compound  symmetry  system  functional  maximum principal value of the elastic dipole Pij [eV]
copper dialuminide  I4/mcm, tetragonal  N interstitial, θ-phase supercell with 96 lattice sites  DFT-r2SCAN  6.4
molybdenum  Im-3m, cubic  N interstitial, supercell, N_sites = 108  DFT-r2SCAN  27.5